NiFe₄ (space group I4/m), double counting: fixed, bands: r2scan, kelvin: 300 by r²SCAN+DMFT at 300 K with a fixed double counting, paramagnetic → paramagnetic DMFT band gap 0.0 eV, max. long-lived local moment m_z (DMFT, PM phase) 1.85 Bohr magnetons, largest single-axis instantaneous local moment from dynamical mean-field theory 2.41 Bohr magnetons